| formula | space group | method | remark | result |
|---|---|---|---|---|
| LuRu4B4 | #142 | r²SCAN | - | unscreened free-electron (Drude) plasma energy 2.10 eV; smallest principal Drude plasma energy ħω_p 1.85 eV; energy of the lowest plasmon mode 23.72 eV; fraction of incident sunlight absorbed by an opaque specimen 44 %; daylight transmittance of a 10 nm film 17 %; width of the hyperbolic region 0.00 eV |
| MnCoP2 | #31 | r²SCAN | - | ρλ product along the least favorable axis 82.9 ×10⁻¹⁶ Ω m² |
| YHf2Rh2 | I4/mmm | r²SCAN | - | volume-normalized absorption cross section of a small nanosphere in water (400–700 nm) 15 μm²/μm³; volume-normalized absorption cross section of a small nanosphere in water (700–1350 nm) 5.9 μm²/μm³ |
| Rb2PbTe3O12 | #166 | r²SCAN | - | Te–O nearest-neighbor distance 1.88 Å; Pb–O nearest-neighbor distance 2.16 Å; Rb–O nearest-neighbor distance 3.05 Å |
| Ba2AlSn2 | #12 | r²SCAN | - | interband imaginary permittivity ε″ at 0.5 eV 14; interband imaginary permittivity ε″ at 0.75 eV 13; interband imaginary permittivity ε″ at 1 eV 14; interband imaginary permittivity ε″ at 1.25 eV 12; interband imaginary permittivity ε″ at 1.5 eV 13; interband imaginary permittivity ε″ at 2 eV 16 |
| GdCd2 | #191 | r²SCAN | - | average Gd Bader charge 1.31 e; average Cd Bader charge -0.65 e |
| Na2Cr2HfS6 | #12 | r²SCAN | - | Cr 3d PDOS per atom integrated over occupied states 4.7; occupied Cr 3d band centre relative to the VBM -1.94 eV; Hf 5d PDOS per atom integrated over occupied states 2.6; S 3p PDOS per atom integrated over occupied states 4.8; occupied S 3p band centre relative to the VBM -2.54 eV |
| Rb3Pr2NdO6 | C2/m | HSE06 | 4f levels left out | theoretical smallest direct band-gap energy Eg,dir 4.84 eV |
| Li2ZnFe(PO4)2 | P21/m | r2SCAN+U | - | formation energy -2.38 eV/atom |
| C8H16Br4S4Sn | #63 | r2SCAN+rVV10 | - | CBM effective mass 1.30 m_0 |
| CaMnO3 | P6322 | r2SCAN+U | - | CBM effective mass 6.30 m_0 |
| CsCN5 | P21/c | r²SCAN | - | modulus of rigidity (G) 7.1 GPa; tensile modulus 19.1 GPa; Poisson ratio (ν) 0.34; crystallographic density Dx 3.11 g cm⁻³; bulk modulus B 19.4 GPa; Ranganathan–Ostoja-Starzewski anisotropy index 1.1 |
| YMgFe4 | #216 | r²SCAN | - | Fe–Fe nearest-neighbor distance 2.54 Å; Mg–Fe nearest-neighbor distance 2.99 Å; Y–Fe nearest-neighbor distance 2.99 Å |
| Cs2LiF3 | #12 | r²SCAN | - | cell volume per atom 20.6 Å³ per atom |
| Ra3CoNb2O9 | #164 | r2SCAN+U | - | CBM effective mass 1.20 m_0 |
| MnPtAu6 | #12 | r²SCAN | - | unscreened plasma frequency 6.13 eV; r.m.s. Fermi speed 8.68 ×10⁵ m/s; λ × ρ0 12.1 ×10⁻¹⁶ Ω m²; ωp,min 5.90 eV; largest principal value of ωp 6.53 eV; ρλ product along the best axis 11.0 ×10⁻¹⁶ Ω m² |